First-principles data

LDA predicts that monoclinic Li2N9Na (C2/m, no. 12) has an electron band mass of 1.37 m_0.
r2SCAN gives rhombohedral AlPtSr2 (R3m, no. 160) (+1% uniaxial strain along [11-20]) a mean transverse normal strain of -0.366 %.
PET-MAD-S 1.6+D3(BJ) (machine-learned potential) gives YLu2F3Br6 (C2/m) a ΔHf of -3.01 eV/atom.
RS-DDH gives tetragonal zirconia (P42/nmc, no. 137) a theoretical minimum direct energy gap of 6.100 eV. Experimentally, ZrO2 (tetragonal, P42/nmc) has a smallest direct gap of 5.87 eV (film, nanostructure, 5 nm layers in Al2O3 nanolaminate, Al2O3 absorption subtracted, optical transmission and reflection).
PBEsol gives Na2CuPS4 (I-4) an elastic stiffness constant C44 of 19.16 GPa, a Poisson's ratio (Hill) of 0.375, an aggregate compressional wave velocity VP of 4.240 km/s, an isotropic aggregate VS of 1.894 km/s and a θD from elastic constants of 232.6 K.
HSE06 predicts that tetragonal magnesium selenate (I-4, no. 82) (-0.75% biaxial strain in the (001) plane) has a theoretical E_gap of 6.29 eV.
r2SCAN gives tetragonal MoNi (P4/nmm, no. 129) a mass per unit volume of 9.781 g/cm³, an avg. NN distance rNN of 2.529 Å, a unit cell dimension a of 3.121 Å, a c lattice constant of 5.390 Å and an average distance from the Mo site to its 14 nearest neighbors of 2.779 Å.
PBEsol predicts that cubic ordered Sr0.5Ca0.5Cu (Fm-3m, no. 225) has an elastic stiffness constant C44 of 19.37 GPa, an isotropically averaged Drude plasma energy of 5.586 eV, a directionally averaged resistivity–mean free path product of 9.982 10⁻¹⁶ Ω m², a Poisson's ratio (Hill) of 0.284, an aggregate compressional wave velocity VP of 3.726 km/s and an isotropic aggregate VS of 2.046 km/s.